Computed values

At the MACE-MPA-0 (machine-learned potential) level, Sn substituting for Al (site 2 of 3) in In2Al3P3As2 in Imm2 (1 in 15) shows a substitution energy of 1.33 eV.
According to r²SCAN, Ta4IrC2 in P21/m, No. 11 has a cell parameter a of 3.153 angstrom, a b lattice parameter of 11.36 angstrom and a c-axis lattice parameter of 5.653 angstrom.
At the LDA level, Ta on the Ti site (TaTi) in Ti2Rh6B in Fm-3m, No. 225 (1 in every 8 substituted) shows a DOS near EF (about ±0.4 eV) of 0.537 states/eV per atom.
At the HSE level, the (100) surface of MgPd8 in I4/mmm, No. 139 (film 8.3 angstroms in thickness) shows a theoretical band-gap energy of 0.00 eV.